DFT results

compound & space group & case & functional & average distance from each atom to its closest neighbor [Å] & film thickness measured between the outermost atomic centers [Å] & shortest interatomic contact [Å] \\
\hline
trigonal Ta$_{2}$W$_{3}$Mo$_{4}$ & P$\bar{3}$m1 & (11$\bar{2}$0) slab, 6.7 Å thick layer & r2SCAN & 2.679 & 4.505 & 2.622 \\
tetragonal Y$_{4}$TaN$_{5}$ & I4 & (110) slab, 15.8 Å thick layer & r2SCAN & 2.216 & 14.71 & 1.986 \\